Computed values

Bi$_{6}$In$_{2}$Sr$_{5}$ [No. 55] / r2SCAN, from the optical spectrum / plasma energy of the free electrons: 1.45 eV
Bi$_{12}$SbO$_{20}$ [No. 197] / r2SCAN, from the optical spectrum / plasma energy of the free electrons: 1.50 eV
Ni$_{4}$TaP$_{2}$ [No. 136] / r2SCAN, from the optical spectrum / plasma energy of the free electrons: 2.82 eV
MnP-type PdGe / r2SCAN+rVV10, from the optical spectrum / plasma energy of the free electrons: 5.18 eV
Pd$_{2}$LiSb [No. 225] / r2SCAN+rVV10, from the optical spectrum / plasma energy of the free electrons: 7.03 eV
In$_{2}$Rh$_{2}$Ba$_{3}$ [No. 57] / r2SCAN+rVV10, from the optical spectrum / plasma energy of the free electrons: 1.65 eV
RhNb$_{5}$ [No. 12] / r2SCAN, from the optical spectrum / plasma energy of the free electrons: 4.99 eV
CoFe$_{6}$Si [No. 123] / r2SCAN, from the optical spectrum / plasma energy of the free electrons: 5.18 eV